Task: estimate the r2SCAN+U result for Ge1 Ni1 O5 Tl2 (P2_1/m, monoclinic).
Answer: E_form -1.26 eV/atom

Q: What does r2SCAN+U give for F10 Fe3 Mn1 (P1, triclinic)?
A: The E_form is -2.65 eV/atom.

Task: estimate the r2SCAN meta-GGA result for TaNbO4 (I41md).
Answer: E_form -2.80 eV/atom

Task: estimate the r2SCAN+U result for O6 Si1 V2 (Pnma, orthorhombic).
Answer: E_form -2.66 eV/atom

Task: estimate the r2SCAN meta-GGA result for Cu2 Mg2 O3 (P222, orthorhombic).
Answer: E_form -1.86 eV/atom

Task: estimate the r2SCAN meta-GGA result for NbPO5 (P42/m).
Answer: E_form -2.44 eV/atom

Q: What does r2SCAN+U give for Ba2Mn2Fe7GaO16 (Pc)?
A: The E_form is -1.99 eV/atom.

Task: estimate the r2SCAN meta-GGA result for B4 Mo4 Rh1 (C2/m, monoclinic).
Answer: E_form -0.46 eV/atom

Task: estimate the r2SCAN+rVV10 result for Co1 Mg2 Se3 (R-3m, rhombohedral).
Answer: E_form -1.00 eV/atom

Q: What does r2SCAN+rVV10 give for O6 Sn1 Zr2 (Pbcn, orthorhombic)?
A: The E_form is -3.14 eV/atom.

Task: estimate the r2SCAN meta-GGA result for Co2 Cu4 S5 Tl2 (I4/mmm, tetragonal).
Answer: E_form -0.33 eV/atom

Q: What does r2SCAN+rVV10 give for As2 Li2 Mg1 (P4/mbm, tetragonal)?
A: The E_form is -0.58 eV/atom.

Task: estimate the r2SCAN meta-GGA result for As1 Ba2 F1 O4 (Pbcm, orthorhombic).
Answer: E_form -2.82 eV/atom

Q: What does r2SCAN meta-GGA give for ScZrMnB6 (Pbam)?
A: The E_form is -0.80 eV/atom.

Q: What does r2SCAN meta-GGA give for Al1 Cr2 La2 N5 (P-1, triclinic)?
A: The E_form is -1.18 eV/atom.

Task: estimate the r2SCAN meta-GGA result for Al1 Mg1 N3 Sr2 (P2_1/c, monoclinic).
Answer: E_form -1.05 eV/atom

Task: estimate the r2SCAN meta-GGA result for AuAlSi2 (C2/m).
Answer: E_form -0.15 eV/atom

Task: estimate the r2SCAN+rVV10 result for Hf3 P4 (P4/nmm, tetragonal).
Answer: E_form -1.22 eV/atom

Task: estimate the HSE06+D3 result for Fe3(PO4)(OH)6·3H2O (R3m).
Answer: E_form -1.41 eV/atom

Task: estimate the r2SCAN meta-GGA result for B1 Ru2 V1 (Fm-3m, cubic).
Answer: E_form -0.19 eV/atom

Q: What does r2SCAN+rVV10 give for Cu2 Fe2 S5 W1 (P1, triclinic)?
A: The E_form is -0.50 eV/atom.

Task: estimate the r2SCAN meta-GGA result for C2 Ga2 Mg1 (P3, trigonal).
Answer: E_form -0.07 eV/atom

Q: What does r2SCAN meta-GGA give for Ge1 Mn1 Ti6 (P-4m2, tetragonal)?
A: The E_form is -0.24 eV/atom.

Task: estimate the r2SCAN meta-GGA result for Ge2 Mn2 Sm1 (I4/mmm, tetragonal).
Answer: E_form -0.62 eV/atom